Simulation summary

Formula, Symmetry, System, Theory, Remark, Defect formation energy [eV]
Sc8P3Te3S, R-3m, "neutral S interstitial, 30-atom cell, from the pure elements", hybrid DFT (HSE06), doubtful: it includes the strain energy of another functional's geometry, -4.49
SrBeAsH, P4/nmm, "neutral O interstitial, 32-atom cell, from the pure elements", r2SCAN+rVV10, doubtful: it includes the strain energy of another functional's geometry, -3.66